Within r²SCAN+rVV10 with PBEsol's Born charges and ε∞, defective SrHfO3 in the perovskite structure with 1 O vacancy and 2 Hf-site Y per 8 f.u. (stress-free Pm cell, most stable ordering found, pseudocubic frame with a ≤ b ≤ c, single-domain state at 0 K, strain held fixed) (remark: this method missed its lab check) is found to have a ⟨εs⟩ of 26.8, a static dielectric constant ε0 in the a direction of 31.3, a static dielectric tensor component εbb of 24.5 and a static relative permittivity along the c axis of 24.7.